DFT results

We ran HSE on tetragonal titanium niobium arsenide (TiNbAs) (space group P4/nmm, #129) (in the ScNbAs lattice) and found that its near-Fermi-level density of states (DOS, window half-width ≈ 0.2 eV) is 0.504 states/eV per atom.
When PdCu3 (space group I4/mmm) is calculated with r2SCAN+SOC, the theoretical band gap is 0.00 eV. When PdCu3 (Fm-3m) is measured, the band gap is 0 eV (a metal, no gap).
When NbSiBi (space group P4/nmm) is calculated with GGA-PBEsol, the atomic volume is 19.1 Å³/atom.
When hexagonal intermetallic BaNi3Cu2 (space group P6/mmm, #191) is calculated with rev-vdW-DF2, the atomic volume is 15.4 Å³/atom.
When monoclinic ordered MnS0.75Se0.25 (space group Cm, #8) is calculated with r2SCAN+rVV10 (remark: not the ground state), the atomic volume is 23.0 Å³/atom.
When Si3GeS4Se4 (space group Imm2) is calculated with SevenNet-l3i5+D3(BJ) (machine-learned potential) (remark: doubtful: it relaxed to a cell whose proportions differ from the given one's by over 8%), the G_VRH is 8.17 GPa, the polycrystalline Young's modulus (Hill) is 21.13 GPa, the maximum phonon frequency at Γ (simulation cell) is 549.1 cm^-1, the excess enthalpy over a mechanical mixture of Cmmm SiSSe and Cmmm GeSSe is 1.490 meV per atom and the νH is 0.293.
When tetragonal intermetallic Mg4LaZn (space group P4/mmm, #123) is calculated with GGA-PBEsol (remark: without LO-TO splitting), the maximum zone-center phonon frequency (no LO-TO splitting) is 256 cm^-1.
When rhombohedral intermetallic Ta2PtGa3 (space group R-3m, #166) is calculated with BEEF-vdW, the near-Fermi-level density of states (DOS, window half-width ≈ 0.2 eV) is 0.392 states/eV per atom.
We ran HSE on In2Ga3P5 (space group R3m) and found that its atomic volume is 22.5 Å³/atom.
We ran LDA on rhombohedral Be2Zn3SSe4 (space group R3m, #160) (at p = 6 GPa) and found that its atomic volume is 17.8 Å³/atom.
When tetragonal intermetallic Nb2PtAu (space group P4/mmm, #123) (in the Nb2PtNi lattice) is calculated with r²SCAN, the resistivity ρ at 300 K is 9.3 μΩ-cm.
We ran r²SCAN on triclinic Al4S2Te3Se (space group P1, #1) and found that its ε(0) is 8.3.
When Be2SnZn2Te5 (space group Imm2) is calculated with HISS, the theoretical band gap is 1.16 eV.
When trigonal titanium tantalum gallium carbide (Ti3TaGa2C2) (space group P3m1, #156) is calculated with PET-MAD-S 1.6 (machine-learned potential) (remark: without LO-TO splitting), the maximum zone-center phonon frequency (no LO-TO splitting) is 633 cm^-1.
We ran mBEEF on triclinic RbScGeBr3Cl3 (space group P1, #1) and found that its excess enthalpy over a mechanical mixture of P312 RbScGeCl6 and P312 RbScGeBr6 is -1.798 meV per atom.
When Mg5ZrPd3Zn3 (space group Imm2) is calculated with SOGGA, the near-Fermi-level density of states (DOS, window half-width ≈ 0.4 eV) is 0.430 states/eV per atom.